Computed values

## Ca2Fe2Pb2C in C2/m
DFT-r2SCAN results
calculated bandgap energy: 0.0 eV

## Mo3S4Se2 in Cm, No. 8, at 4 gigapascals
GW (G0W0 from HSE06) results
calculated bandgap energy: 1.1 eV

## β-TaNO in P21/c, at 15 GPa
DD-PBE0 results
calculated bandgap energy: 2.9 eV
experiment: TaNO (P21/c) at ambient pressure: band gap = 2.5 eV (approximate value)

## BaAgCu2 in R-3m, No. 166
vdW-DF-C09 results
calculated bandgap energy: 0.0 eV

## CsUTiTe5 in Pmma, +2.4% biaxial strain in the (001) plane
DFT-HSE06 results
calculated bandgap energy: 0.0 eV

## AlHf2NbO8 in I-4m2, No. 119
DD-RSH-CAM results
calculated bandgap energy: 5.3 eV

## CaAt2 in P-3m1, No. 164, (0001)-plane biaxial strain: +3%
r²SCAN+D3(BJ) results
calculated bandgap energy: 3.4 eV

## Sn5Ge3O8 in P4mm, No. 99, (001)-plane biaxial strain: +2.4%, cell clamped out of plane
HSE06@PBE results
calculated bandgap energy: 1.4 eV

## chalcopyrite CuAlS2 in I-42d, No. 122, strained +2.25% in shear between [100] and [001]
DFT-HSE06 results
calculated bandgap energy: 3.2 eV
experiment: unstrained CuAlS2 (chalcopyrite, I-42d): band gap = 3.5 eV

## Mo2InGaO8 in Imm2, at 5 GPa
WC results
calculated bandgap energy: 0.0 eV

## Al2Ga2SnO8 in C2/m, No. 12
GW (G0W0 from r²SCAN) results
calculated bandgap energy: 5.4 eV

## Zr3TaPt4Pd8 in I4/mmm, No. 139
r²SCAN+SOC results
calculated bandgap energy: 0.0 eV

## Mn5Ga2Ge in I-4m2, No. 119
DFT-HSE06 results
remark: not the ground state
calculated bandgap energy: 0.0 eV

## Mn3CoGa4 in P4/mmm, No. 123, (110)-plane biaxial strain: +2%
PBEsol+DMFT results
calculated bandgap energy: 0.0 eV

## MnCoC2 in Amm2, No. 38, at 6 gigapascals
DFT-r2SCAN results
calculated bandgap energy: 0.0 eV

## BaSrAg2Au2Sn2Se8 in P2, No. 3, (001)-plane biaxial strain: -2%
DFT-HSE06 results
calculated bandgap energy: 1.4 eV